We ran r²SCAN on Ca<sub>2</sub>PbI<sub>6</sub> (R-3m) and found that its holes' distance to the next band at their edge is 0.54 eV, its electrons' least distance to the next band, among the states near their edge is 0.64 eV, its holes' least distance to the next band, among the states near their edge is 0.31 eV and its mean hole mass within the layers in r2SCAN is 2.31 mₑ.

When CsRbSnO<sub>2</sub> (P2<sub>1</sub>/m) is calculated with r2SCAN+rVV10, the energy of formation is -1.6 eV per atom.

We ran r2SCAN+rVV10 on Lu<sub>3</sub>As<sub>2</sub>Te (P-3m1) and found that its density is 9.25 g/cm³, its energy above competing phases is -1 meV/atom, its cohesive energy is 5.38 eV/atom and its states at Fermi level is 0.21 per eV per atom.

When AuF<sub>3</sub> (P2<sub>1</sub>2<sub>1</sub>2<sub>1</sub>) is calculated with r2SCAN+rVV10, the frequency of the strongest Raman line is 619 cm⁻¹, the scattering efficiency of the strongest Raman line above 50 cm⁻¹ is 757.1 10⁻⁹ per cm and steradian, the scattering efficiency of all the Raman lines above 50 cm⁻¹, longitudinal ones aside is 3243.0 10⁻⁹ per cm and steradian, the share of the strongest Raman line in the area of all above 50 cm⁻¹, longitudinal ones aside is 23 % and the highest vibration at Γ, without the longitudinal shift is 637 cm⁻¹.

When Li2BaAu (P-3m1) is calculated with r²SCAN, the net moment is 0.0 μB per atom.

When RbPt<sub>3</sub>Al<sub>4</sub> (P4/mmm) is calculated with r²SCAN, the volume is 21 Å³ per atom.

When HoBeSi (P6<sub>3</sub>/mmc) is calculated with r²SCAN, the volume is 17 Å³ per atom.

When Sc<sub>2</sub>RhO<sub>2</sub> (I4/mmm) is calculated with r2SCAN+rVV10, the volume is 14 Å³ per atom.

When PbHgO<sub>2</sub> (R-3m) is calculated with optB86b-vdW, the volume is 21 Å³ per atom.

We ran r²SCAN on LiNi<sub>2</sub>Al<sub>4</sub> (I4<sub>1</sub>/amd) and found that its energy of formation is -0.5 eV per atom.

When KAlTe2 (C2/c) is calculated with r2SCAN+rVV10, the energy of formation is -0.9 eV per atom.

When K2CN2 (P63mc) is calculated with r²SCAN, the volume is 20 Å³ per atom.

We ran HSE on Ba2TaSbO6 (R3) and found that its calculated least direct gap is 3.86 eV.

When CaLa<sub>3</sub>Si<sub>8</sub> (P-4m2) is calculated with r2SCAN+rVV10, the field gradient Vzz at La is -1.93 10²¹ V/m², the asymmetry η of the gradient at La is 0.00, the frequency of ¹³⁹La's highest NQR line is 2.06 MHz and the quadrupole coupling of ¹³⁹La is 9.64 MHz.

We ran HSE06+D3 on Hg<sub>2</sub>BrF<sub>3</sub> (Cm) and found that its energy of formation is -1.2 eV per atom.

When RbAuTe (Cmcm) is calculated with HSE, the calculated least direct gap is 1.91 eV.